HSE run on InGaZnO4 (P2/m), W on In's site, Ga and Zn ordered in rows, charge +2, spin 1/2, on the In site with 6 O at a mean 2.19 Å, about Ci symmetry, nucleus: Zn with 4 O at 1.96 to 2.06 Å, 3.58 Å from the atom with the most spin, mean of 2 alike (remark: sensitive to the k-mesh) finished: quadrupole coupling eQVzz/h of ⁶⁷Zn = 10.1 MHz, field-gradient asymmetry η = 0.24, net spin on the atom (in its Voronoi cell) = 0.002 electrons, net s spin on the atom (in its PAW sphere) = 0.001 electrons, net p spin on the atom (in its PAW sphere) = 0.001 electrons
DD-PBE0 on HSE06 geometries run on wurtzite zinc monoxide (P6₃mc, hexagonal), Ag–In defect pair (AgZn–InZn), charge +1, spin 1/2, about C1 symmetry, nucleus: Zn with 4 O at 1.95 to 1.99 Å, 3.05 Å from the atom with the most spin (remark: the sign means little, as η is near 1) finished: quadrupole coupling eQVzz/h of ⁶⁷Zn = -7.04 MHz
PBEsol on HSE06 geometries run on 3C-carborundum (F4̄3m, cubic), Zn-on-Si substitution (ZnSi), 3C polytype, charge +1, spin 3/2, about Td symmetry, nucleus: Zn with 4 C at 2.07 Å, part of the defect, 2.07 Å from the atom with the most spin finished: quadrupole coupling eQVzz/h of ⁶⁷Zn = 0.00 MHz, net spin on the atom (in its Voronoi cell) = 0.207 electrons
HSE run on bixbyite diindium trioxide, Sn–Zn defect pair (SnIn–ZnIn), charge +1, spin 1/2, on the In site with 6 O at a mean 2.19 Å and the In site with 6 O at a mean 2.19 Å, about C1 symmetry, nucleus: Zn with 4 O at 2.01 to 2.15 Å, part of the defect, 2.63 Å from the atom with the most spin (remark: a lower, rearranged state exists; the sign means little, as η is near 1) finished: quadrupole coupling eQVzz/h of ⁶⁷Zn = -9.74 MHz, field-gradient asymmetry η = 0.98